## am-InGaZnO₄, O atom (bonded to 1 In, 1 Ga and 1 Zn; 3.55 Å from the defect) at interstitial H (charge -1; as a hydroxyl; nearest metals Ga at 2.4 Å, Ga at 2.4 Å, Zn at 2.6 Å, Zn at 3.1 Å and Zn at 3.1 Å)
r2SCAN meta-GGA results
remark: such values missed their lab check; a learned potential made the glass; metals trap two of the electrons, and in HSE06 such forms are almost never as stable as charge +1; includes a lasting rearrangement of the glass; the sign means little, as η is near 1
NQCC C_Q for ¹⁷O: -2.96 MHz
η (EFG): 0.99